DFT results

TASK predicts that an O vacancy near the interface of SiO2 on Si3N4 (model 2) (within a-SiO<sub>2</sub>, 0.6 Å beyond interface 1, first shell of 2 Si) (remark: one site in one model; shallow levels aren't counted) has a stable charge state at the VBM of amorphous Si<sub>3</sub>N<sub>4</sub> of 2 e and a thermodynamically stable charge state for E<sub>F</sub> at the a-Si<sub>3</sub>N<sub>4</sub> CBM of -1 e.